{"compound": "Ca3IrZn", "space_group": "P21/c", "method": "DFT (r2SCAN)", "V_zz at the Zn nucleus [×10²¹ V/m²]": -6.41, "(V_xx − V_yy)/V_zz at the Zn site": 0.24, "Zn NQCC (absolute value) [MHz]": 18.9, "max. NQR freq. (Zn) [MHz]": 5.61}
{"compound": "Cu2Al", "space_group": "Cmcm", "method": "DFT (r2SCAN)", "V_zz at the Cu nucleus [×10²¹ V/m²]": -1.06, "(V_xx − V_yy)/V_zz at the Cu site": 0.12, "Cu NQCC (absolute value) [MHz]": 5.61, "max. NQR freq. (Cu) [MHz]": 2.81, "V_zz at the Al nucleus [×10²¹ V/m²]": -0.41, "(V_xx − V_yy)/V_zz at the Al site": 0.27}
{"compound": "Sr2Ni3CuSi2", "space_group": "P3m1", "method": "DFT (r2SCAN)", "V_zz at the Cu nucleus [×10²¹ V/m²]": 7.46, "(V_xx − V_yy)/V_zz at the Cu site": 0.00, "Cu NQCC (absolute value) [MHz]": 39.7, "max. NQR freq. (Cu) [MHz]": 19.8}
{"compound": "TaVGaC", "space_group": "P63mc", "method": "DFT (r2SCAN)", "V_zz at the Ta nucleus [×10²¹ V/m²]": 12.9, "(V_xx − V_yy)/V_zz at the Ta site": 0.00, "Ta NQCC (absolute value) [MHz]": 989, "max. NQR freq. (Ta) [MHz]": 212, "V_zz at the V nucleus [×10²¹ V/m²]": 0.39, "(V_xx − V_yy)/V_zz at the V site": 0.00}